Computed values

Si2N2O, recoiling N atom, sinoite structure, axes c < b < a, bonded to 3 Si, 200-atom cell at 0 K, kicked about 3° off [100], 59° from pointing at a bonded neighbour, on a line that passes 1.1 Å from the O atom 2.5 Å ahead by r2SCAN molecular dynamics => maximum PKA displacement at a recoil energy of 11.9 eV 1.65 angstrom, maximum PKA displacement at a recoil energy of 14.3 eV 1.93 angstrom, maximum PKA displacement at a recoil energy of 17.2 eV 3.32 angstrom, maximum PKA displacement at a recoil energy of 18.8 eV 5.00 angstrom, maximum PKA displacement at a recoil energy of 20.6 eV 5.32 angstrom
GaP [F-43m], recoiling Ga atom, bonded to 4 P, 144-atom cell at 0 K, kicked along [0.27 -0.77 1], 48° from pointing at a bonded neighbour, on a line that passes 0.9 Å from the Ga atom 3.8 Å ahead by r2SCAN molecular dynamics => maximum PKA displacement at a recoil energy of 6.91 eV 2.20 angstrom, maximum PKA displacement at a recoil energy of 8.29 eV 2.47 angstrom, maximum PKA displacement at a recoil energy of 9.95 eV 2.78 angstrom, maximum PKA displacement at a recoil energy of 11.9 eV 3.26 angstrom, maximum PKA displacement at a recoil energy of 13.1 eV 4.71 angstrom, maximum PKA displacement at a recoil energy of 14.3 eV 4.89 angstrom
Al2O3 (aluminum oxide), Al primary knock-on atom (PKA), corundum-type, 6-fold O coordination, 190-atom cell, T = 0 K, launched along [0.22 -0.47 0.25 1] at 41° to the vector to a bonded neighbor, aimed to pass 0.7 Å from the Al atom 2.6 Å ahead by r2SCAN molecular dynamics => maximum PKA displacement at a recoil energy of 29.7 eV 1.44 angstrom, maximum PKA displacement at a recoil energy of 35.7 eV 1.63 angstrom, maximum PKA displacement at a recoil energy of 39.1 eV 1.82 angstrom, maximum PKA displacement at a recoil energy of 42.8 eV 1.94 angstrom
cubic GaSb (gallium antimonide) [#216], Ga primary knock-on atom (PKA), 144-atom cell, T = 0 K, struck atom bound to 4 Sb atoms, initial momentum tilted about 3° from [111] and 3° from the direction of a bonding partner, Sb atom 2.6 Å forward along the recoil axis at a lateral offset of 0.1 Å by r2SCAN molecular dynamics => maximum PKA displacement at a recoil energy of 6.91 eV 1.15 angstrom, maximum PKA displacement at a recoil energy of 8.29 eV 1.32 angstrom, maximum PKA displacement at a recoil energy of 9.95 eV 1.50 angstrom, maximum PKA displacement at a recoil energy of 11.9 eV 1.86 angstrom